Computed values

PBEsol gives Co50Ti50 with an amorphous structure (melt-quench structure, spins initialised parallel) (remark: a learned potential made the glass) a separation of the closest pair of Co atoms of 2.22 Å, a shortest Co–Ti nearest-neighbor distance of 2.11 Å and a separation of the closest pair of Ti atoms of 2.54 Å.